HSE06 gives CdF4Rb2 in I4/mmm, no. 139 a calculated band gap of 5.89 eV.
WC predicts that CsMnO4Rb2 in I-4, no. 82 has a calculated band gap of 1.18 eV.
HSE06 gives BiNb4O16Sb3 in P1, no. 1 (remark: doubtful: the cell isn't fully relaxed) a calculated band gap of 3.59 eV.
HSE06 predicts that NPtTa3 in Pmmm, no. 47 (on the lattice of V3PtN) has a calculated band gap of 0.00 eV.
r²SCAN+rVV10 gives As2B2GaSb in Imm2, no. 44 a calculated band gap of 0.00 eV.
LDA predicts that BaCdIn3 in I-4m2, no. 119 (+2% uniaxial strain along [100]) has a calculated band gap of 0.00 eV.
r²SCANh gives CdLiO2Rb in C2/m, no. 12 (+3% biaxial strain in the (001) plane) a calculated band gap of 2.36 eV.
mBEEF predicts that FeRh2In in R-3m (-1% biaxial strain in the (0001) plane) (remark: not the ground state) has a calculated band gap of 0.00 eV.